Simulation summary

We ran r²SCAN with HSE06's shift on a-AlTiHfOx (Al:Ti:Hf = 59:29:12) (remark: a learned potential made the glass) and found that its calculated optical band gap (Tauc) is 4.29 eV and its index of refraction at 633 nm is 1.959.
When amorphous Hf85Nb10Al5 oxide is calculated with r²SCAN with HSE06's shift (remark: a learned potential made the glass), the calculated optical band gap (Tauc) is 4.47 eV and the index of refraction at 633 nm is 2.081.
When a-Ge–Sb–Te–S (21 at.% Ge, 13 at.% Sb, 45 at.% Te and 21 at.% S) is calculated with r²SCAN with HSE06's shift (remark: a learned potential made the glass; this method failed a lab check: Tauc gap, between like materials), the calculated optical band gap (Tauc) is 0.833 eV.
We ran r²SCAN with HSE06's shift on a-AlLuZrOx (Al:Lu:Zr = 52:40:8) (remark: a learned potential made the glass) and found that its calculated optical band gap (Tauc) is 5.48 eV and its index of refraction at 633 nm is 1.845.
When a-ScAlHfOx (Sc:Al:Hf = 40:34:26) is calculated with r²SCAN with HSE06's shift (remark: a learned potential made the glass), the calculated optical band gap (Tauc) is 5.66 eV and the index of refraction at 633 nm is 1.957.
When a-SiPTiBOx (Si:P:Ti:B = 58:16:15:11) is calculated with r²SCAN with HSE06's shift (remark: a learned potential made the glass), the calculated optical band gap (Tauc) is 4.78 eV and the index of refraction at 633 nm is 1.574.
We ran r²SCAN with HSE06's shift on a-Ge–Te–Se (15 at.% Ge, 10 at.% Te and 75 at.% Se) (remark: a learned potential made the glass; this method failed a lab check: Tauc gap, between like materials) and found that its calculated optical band gap (Tauc) is 1.36 eV.
We ran r²SCAN with HSE06's shift on a-AlGeSiGaOx (Al:Ge:Si:Ga = 43:42:10:5) (remark: a learned potential made the glass) and found that its calculated optical band gap (Tauc) is 4.66 eV and its index of refraction at 633 nm is 1.687.
When amorphous Al85Y15 oxide is calculated with r²SCAN with HSE06's shift (remark: a learned potential made the glass), the calculated optical band gap (Tauc) is 5.86 eV and the index of refraction at 633 nm is 1.727.
When amorphous Ta91Zn9 oxide is calculated with r²SCAN with HSE06's shift (remark: a learned potential made the glass), the calculated optical band gap (Tauc) is 4.57 eV and the index of refraction at 633 nm is 2.122.
We ran r²SCAN with HSE06's shift on a-PbAlHfOx (Pb:Al:Hf = 36:34:30) (remark: a learned potential made the glass) and found that its calculated optical band gap (Tauc) is 3.66 eV and its index of refraction at 633 nm is 2.098.
When a-In-Sn-Ga-O (cation ratio In:Sn:Ga = 69:20:11) is calculated with r²SCAN with HSE06's shift (remark: a learned potential made the glass), the calculated optical band gap (Tauc) is 2.12 eV and the index of refraction at 633 nm is 2.114.
When amorphous In59Al32Zn9 oxide is calculated with r²SCAN with HSE06's shift (remark: a learned potential made the glass), the calculated optical band gap (Tauc) is 2.57 eV and the index of refraction at 633 nm is 1.960.
We ran r²SCAN with HSE06's shift on amorphous Zr54Hf23Mg23 oxide (remark: a learned potential made the glass) and found that its calculated optical band gap (Tauc) is 5.23 eV and its index of refraction at 633 nm is 2.071.
We ran r²SCAN with HSE06's shift on a-SiBLiOx (Si:B:Li = 50:25:25) (remark: a learned potential made the glass) and found that its calculated optical band gap (Tauc) is 7.33 eV and its index of refraction at 633 nm is 1.511.
When a-In-W-O (cation ratio In:W = 89:11) is calculated with r²SCAN with HSE06's shift (remark: a learned potential made the glass), the calculated optical band gap (Tauc) is 2.64 eV and the index of refraction at 633 nm is 2.121.